First-principles data

With r2SCAN, we obtain for Pd on W's site in amorphous Ni55W45 (mean over sites) (remark: this method missed its lab check; a learned potential made the glass; only 1 site gave a value; sites were chosen for an easy hop of the host's atom) a Q − Q_self for the vacancy hop, with W as the self-diffusing atom (barrier difference less binding) of -0.74 eV.